DFT results

We ran r²SCAN on interstitial Ir in a-SiCN:H with 21 at.% H (charge q = 0, average of all cells) (remark: the glass is a bond-switching model; charge or spin leaves the guest in some cells; the guest binds to a flaw of the glass in some cells) and found that its q<sub>Bader</sub>(Ir) at the starting point of migration is -1.39 e, its net magnetic moment (spin) before the hop is 1 Bohr magnetons, its nearest-neighbor distance of Ir in the initial state of migration is 1.86 Å and its glass strain energy at the initial minimum of the migration path is 3.62 eV. We ran r²SCAN on an Ir atom dissolved interstitially in amorphous LaAlO<sub>3</sub> (charge q = +1, average of all cells) (remark: a learned potential made the glass) and found that its q<sub>Bader</sub>(Ir) at the starting point of migration is 0.43 e, its net magnetic moment (spin) before the hop is 0.0 Bohr magnetons, its nearest-neighbor distance of Ir in the initial state of migration is 2.02 Å and its glass strain energy at the initial minimum of the migration path is 2.17 eV. We ran r²SCAN on Ir on Ta's site in Ta5N6 (P63/mcm) (the lowest of the inequivalent sites) and found that its Bader charge on Ir is 1.03 e, its Ir magnetic moment is 0 Bohr magnetons, its Ω<sub>rel</sub> is 0.1 Å^3 and its shortest iridium-nitrogen distance is 2.14 Å. When a surface Ir atom (bonded to 9 Ir, and to Cl and Nb of the adsorbate; 1.2 Å below the adsorbate-free surface's top heavy atom) beside reacted NbCl5 (split into Cl4Nb (on Ir and O) and Cl (on Ir)) on p(2×2)-O/Ir(111) (0.25 ML, fcc hollow) (adsorption density 0.98 nm⁻²) is calculated with r2SCAN on r2SCAN+rVV10 geometries (remark: other products may be lower), the ground-state q<sub>Bader</sub>(Ir) is 0.05 e and the Bader atomic charge q(Ir) in the core-hole final state, hole charge counted is -0.11 e. When Ir migration by the interstitial mechanism in TiN (Fm-3m) is calculated with r²SCAN, the Bader charge of Ir in the lowest-energy configuration is 0.00 e, the local magnetic moment on Ir in the most stable configuration is 0 Bohr magnetons, the relaxation volume in the lowest-energy state is 26.6 Å^3, the shortest Ir–N interatomic distance in the most stable configuration is 1.95 Å and the shortest Ir–Ti interatomic distance in the most stable configuration is 2.14 Å. We ran r²SCAN on interstitial iridium diffusion in MoC (P-6m2, hexagonal) and found that its Bader charge on Ir at the saddle point is -0.44 e, its Ir magnetic moment at the saddle point is 0 Bohr magnetons, its transition-state relaxation volume is 22.5 Å^3, its minimum Ir-C distance at the transition state is 2.01 Å and its minimum Ir-Mo distance at the transition state is 2.33 Å. We ran r²SCAN on interstitial iridium diffusion in ZrSi<sub>2</sub> (Cmcm, orthorhombic) (cell edges c, a, b in order of increasing length) and found that its Bader charge on Ir at the saddle point is -2.04 e, its Ir magnetic moment at the saddle point is 0 Bohr magnetons, its transition-state relaxation volume is 17.8 Å^3, its minimum Ir-Si distance at the transition state is 2.28 Å and its minimum Ir-Zr distance at the transition state is 2.79 Å. We ran r²SCAN on iridium substituting for nitrogen (Ir<sub>N</sub>) in VN (P-6m2, hexagonal) and found that its Bader charge on Ir is -0.84 e, its Ir magnetic moment is 0 Bohr magnetons, its Ω<sub>rel</sub> is 16.9 Å^3, its shortest iridium-vanadium distance is 2.19 Å and its shortest iridium-nitrogen distance is 2.25 Å. We ran r²SCAN on Ir interstitial in a-SiOCN with 11% H (q = +2, ensemble mean over amorphous models, lowest-energy site in each) (remark: the glass is a bond-switching model) and found that its Bader charge on the Ir atom is -0.23 e and its net magnetic moment (spin) is 1 Bohr magnetons. We ran r²SCAN on vacancy-assisted iridium migration in MoSi<sub>2</sub> (I4/mmm, tetragonal) (substitutional on the Mo site, paired with V_Mo) and found that its Bader charge of Ir in the lowest-energy configuration is -1.39 e, its local magnetic moment on Ir in the most stable configuration is 0 Bohr magnetons, its relaxation volume in the lowest-energy state is -4.1 Å^3, its shortest Ir–Si interatomic distance in the most stable configuration is 2.61 Å and its shortest Ir–Mo interatomic distance in the most stable configuration is 3.16 Å.